DFT results

## alpha-quartz SiO2, N substituting for O paired with an interstitial Na atom, charge +1, spin 1/2, about C1 symmetry, nucleus: Na with 5 O at 2.16 to 2.53 Å and 1 N at 2.43 Å, part of the defect, 2.43 Å from the atom with the most spin
hybrid DFT (HSE06) results
remark: the isotropic part lacks core polarization
a_iso(²³Na): -4.74 MHz
axial component (A∥ − A_iso)/2 of the sodium-23 hyperfine tensor: 0.71 MHz